{"formula": "GaF3(01-12), fivefold site", "case": "reaction Ga* + 3 F* + CH3OH(g) → Ga vacancy + GaF2(OCH3)(g) + HF(g) at a top Ga atom (originally bonded to 5 F), 2.01 nm² cell", "xc": "ωB97M-V//r2SCAN+rVV10", "remark": "r2SCAN+rVV10 missed its lab check on which materials etch", "overall reaction energy per atom removed [eV]": 4.75}
{"formula": "InGaZnO4 in the R3m structure with 25% Hf occupancy of the In positions (dopant density 3.1×10²¹ cm⁻³)", "case": "crystal with Ga and Zn in separate layers, periodic array of neutral dopants, at the undoped r2SCAN lattice, no spin-orbit coupling", "xc": "r2SCAN", "remark": "not checked against measurements", "number of free electrons per dopant": 1}
{"formula": "gaseous ammonia (NH3)", "case": "N atom (bonded to 3 H), isolated molecule", "xc": "r2SCAN+rVV10", "bond length N-H [Å]": 1.01}
{"formula": "(101) face of α-cristobalite (SiO2) bearing 4.9 single silanol groups per square nanometer", "case": "reaction O-H* + HfCl4 → O-HfCl3* + HCl, 1.63 nm² cell, gas at 10 Pa", "xc": "transition-state theory on ωB97M-V//r2SCAN+rVV10", "remark": "r2SCAN+rVV10 missed its lab check on sticking probabilities; a higher saddle may lie on the way", "Arrhenius activation energy of the reaction from the adsorbed state (250 °C) [eV]": 0.42, "log10 of the rate constant of the reaction from the adsorbed state in s⁻¹ (250 °C)": 8.8, "log10 of the reverse rate constant in s⁻¹ (250 °C)": 11.7, "log10 of the reaction probability per collision (250 °C)": 0.0}
{"formula": "surface reaction (CH3)3CNH(ads) → (CH3)3CN(ads) + H(ads) on the Mo/N-terminated (001) plane of β-Mo2N", "xc": "optB88-vdW//rev-vdW-DF2", "remark": "the same calculation in rev-vdW-DF2 missed its lab check", "activation barrier from the adsorbed reactant [eV]": 1.05}
{"formula": "reaction 8 Al(CH3CH(CH2)CH3)3(g) + 1/2 [Ta(CH3O)5]2(g) → Al3Ta(s) + 5 Al(CH3CH(CH2)CH3)2(CH3O)(g) + 14 CH3C(CH2)CH3(g) + 7 H2(g)", "xc": "RPBE//rev-vdW-DF2", "remark": "this method missed its lab check, putting depositions too far uphill", "electronic reaction energy [eV]": 5.03, "reaction free energy with each gas at 1 bar (200 °C) [eV]": -9.61, "reaction free energy with each gas at 1 bar (300 °C) [eV]": -12.24, "reaction free energy with each gas at 1 bar (400 °C) [eV]": -14.87}
{"formula": "Mg2Ni3P", "sg": "R-3m, #166", "case": "(11-20) top surface, current along [1-10-1], single crystal with fully diffuse surfaces", "xc": "r2SCAN + a Boltzmann size-effect model", "remark": "not checked against measurements; its bulk resistivity comes from a calculation that missed its lab check", "square-wire resistivity at 295 K (5 nm wide) [μΩ cm]": 31.4, "square-wire resistivity at 295 K (10 nm wide) [μΩ cm]": 23.6, "square-wire resistivity at 295 K (20 nm wide) [μΩ cm]": 19.5}
{"formula": "clean a-InGaZnO4 slab", "case": "C atom (in C2H6Al; bonded to 3 H and Al, and to Zn of the surface) of reacted AlMe3 (split into C2H6Al (on O and Zn) and CH3 (on In)), coverage 0.86 per nm²", "xc": "HSE06 ΔSCF on r2SCAN+rVV10 geometries", "remark": "not checked against measurements; one small patch, and a learned potential made the glass; other products may be lower", "core-level C 1s binding-energy shift (relative to C bonded to 3 H and Al in gaseous AlMe3) [eV]": 0.66}